Simulation summary

When Ga2AlN2P in P6_3mc (-1.5% uniaxial strain along [1-100]) is calculated with r2SCAN+rVV10, the mean lateral strain ε_lat is 0.379 %.
When Pd4NiCoSn2 in Pmmm is calculated with HISS, the calculated E_g is 0.00 eV.